1. thermal ALD of Mo on Mo(111) from Mo(CO)6, then O3, doses: 10 Pa for 2 s then 100 Pa for 10 s, with 5 s purges: a mean-field microkinetic model on rev-vdW-DF2 (worse than guessing on published processes) (remark: this model missed its lab check; the model has no sink for the precursor's carbon, so any that stays limits growth; saturation is unsure, as dense layers rebuild the surface; by-products leave only because the model's crowding weakens their binding; unlimited, CVD-like growth from an endless supply of gas, with solid C favoured; the precursor alone deposits more if its residues can form a compound) net per-cycle Mo growth at 200 °C 330 atoms/nm², net per-cycle Mo growth at 300 °C 16000 atoms/nm², net per-cycle Mo growth at 400 °C 9200 atoms/nm²